Ag3Cu2Pd7 (No. 69)
functional: r²SCAN
interband imaginary permittivity ε″ at 0.5 eV: 74
interband imaginary permittivity ε″ at 0.75 eV: 36
interband imaginary permittivity ε″ at 1 eV: 30
interband imaginary permittivity ε″ at 1.25 eV: 26
interband imaginary permittivity ε″ at 1.5 eV: 22
interband imaginary permittivity ε″ at 2 eV: 16

Mg8Sc (No. 139)
functional: r²SCAN
interband imaginary permittivity ε″ at 0.5 eV: 121
interband imaginary permittivity ε″ at 0.75 eV: 114
interband imaginary permittivity ε″ at 1 eV: 55
interband imaginary permittivity ε″ at 1.25 eV: 35
interband imaginary permittivity ε″ at 1.5 eV: 31
interband imaginary permittivity ε″ at 2 eV: 19

Co2MoTa3 (No. 42)
functional: r²SCAN
interband imaginary permittivity ε″ at 3 eV: 23
interband imaginary permittivity ε″ at 5 eV: 14

AlGeNi4 (No. 26)
functional: r²SCAN
interband imaginary permittivity ε″ at 3 eV: 9.1
interband imaginary permittivity ε″ at 5 eV: 9.9

ordered Ba0.5Sr0.5 (No. 187)
functional: r²SCAN
interband imaginary permittivity ε″ at 3 eV: 2.5
interband imaginary permittivity ε″ at 5 eV: 1.5

Cr4FeV5 (No. 123)
functional: r²SCAN
interband imaginary permittivity ε″ at 0.5 eV: 49
interband imaginary permittivity ε″ at 0.75 eV: 31
interband imaginary permittivity ε″ at 1 eV: 27
interband imaginary permittivity ε″ at 1.25 eV: 20
interband imaginary permittivity ε″ at 1.5 eV: 21
interband imaginary permittivity ε″ at 2 eV: 23

Sr3Ca12Zn (P4/mmm)
functional: r²SCAN
interband imaginary permittivity ε″ at 0.5 eV: 53
interband imaginary permittivity ε″ at 0.75 eV: 27
interband imaginary permittivity ε″ at 1 eV: 19
interband imaginary permittivity ε″ at 1.25 eV: 17
interband imaginary permittivity ε″ at 1.5 eV: 10
interband imaginary permittivity ε″ at 2 eV: 4.2

CuHfTiZn (No. 216)
functional: r²SCAN
interband imaginary permittivity ε″ at 3 eV: 15
interband imaginary permittivity ε″ at 5 eV: 8.8

Ca8InPt2 (No. 12)
functional: r²SCAN
interband imaginary permittivity ε″ at 0.5 eV: 52
interband imaginary permittivity ε″ at 0.75 eV: 39
interband imaginary permittivity ε″ at 1 eV: 32
interband imaginary permittivity ε″ at 1.25 eV: 25
interband imaginary permittivity ε″ at 1.5 eV: 20
interband imaginary permittivity ε″ at 2 eV: 10

CaNi2In (Pmma)
functional: r²SCAN
interband imaginary permittivity ε″ at 3 eV: 9.9
interband imaginary permittivity ε″ at 5 eV: 5.5

MgRu2P2 (I4/mmm)
functional: r²SCAN
interband imaginary permittivity ε″ at 0.5 eV: 30
interband imaginary permittivity ε″ at 0.75 eV: 15
interband imaginary permittivity ε″ at 1 eV: 14
interband imaginary permittivity ε″ at 1.25 eV: 14
interband imaginary permittivity ε″ at 1.5 eV: 13
interband imaginary permittivity ε″ at 2 eV: 12

ordered ZrCu2Ga0.5Al0.5 (No. 164)
functional: r²SCAN
interband imaginary permittivity ε″ at 0.5 eV: 15
interband imaginary permittivity ε″ at 0.75 eV: 19
interband imaginary permittivity ε″ at 1 eV: 18
interband imaginary permittivity ε″ at 1.25 eV: 19
interband imaginary permittivity ε″ at 1.5 eV: 19
interband imaginary permittivity ε″ at 2 eV: 24